Computed values

[r2SCAN+rVV10 with HSE06 band edges] Ba3TiS5 (I4/mcm, tetragonal), substitutional niobium impurity at the titanium site (remark: further charges may be stable): full width at half maximum of the emission band at 300 K for hole capture at charge 0 = 0.36 eV
[r2SCAN+rVV10 with HSE06 band edges] MgZnSe2 (P3m1, trigonal), substitutional fluorine impurity at the selenium site, Wyckoff position 1b at (1/3, 2/3, 0.13): full width at half maximum of the emission band at 300 K for hole capture at charge -1 = 0.57 eV
[r2SCAN+rVV10 with HSE06 band edges] Ba3In2P4 (C2/c, monoclinic), substitutional chromium impurity at the indium site: full width at half maximum of the emission band at 300 K for hole capture at charge -1 = 0.33 eV
[r2SCAN with HSE06 band edges] columbite magnesium niobate, substitutional chlorine impurity at the oxygen site, 8d: 0.08, 0.12, 0.59 (remark: further charges may be stable): full width at half maximum of the emission band at 300 K for hole capture at charge 0 = 0.65 eV
[r2SCAN with HSE06 band edges] KSi2P3 (C2/c, monoclinic), phosphorus vacancy, at (0.15, 0.32, 0.82), Wyckoff 8f: spectral width of the emission at T = 300 K (e⁻ capture, initial q = +1) = 0.33 eV
[r2SCAN with HSE06 band edges] PZT 50/50 (P4mm, tetragonal), substitutional aluminum impurity at the zirconium site: spectral width of the emission at T = 300 K (e⁻ capture, initial q = 0) = 0.58 eV
[r2SCAN+rVV10 with HSE06 band edges] AgInGeTe4 (I-4, tetragonal), germanium-on-indium antisite defect: full width at half maximum of the emission band at 300 K for hole capture at charge 0 = 0.28 eV
[r2SCAN with HSE06 band edges] Na3SbO3 (I-43m, cubic), substitutional chromium impurity at the antimony site: spectral width of the emission at T = 300 K (e⁻ capture, initial q = +1) = 0.68 eV